Simulation summary

| crystal | system | functional | remark | log10 of the uptake rate ratio of Mo(110) to SiO₂ at 250 °C |
|---|---|---|---|---|
| clean Mo(110) vs. amorphous SiO₂ with 4.1 OH/nm² | initial uptake of TaCl5 after the inhibitor (dimethylamino)trimethylsilane (100 Pa; a layer with a one-molecule gap in each cell wherever it stays), precursor at 10 Pa | transition-state theory on optB88-vdW//r2SCAN+rVV10 (no better than guessing on published processes) | r2SCAN+rVV10 missed its lab check on sticking probabilities; first steps on ideal surfaces, not a film's selectivity; one patch of a glass that a learned potential made; the slab has a lower form; this approach missed its lab check on selectivity; uptake on Mo(110) may be too high | 3.4 |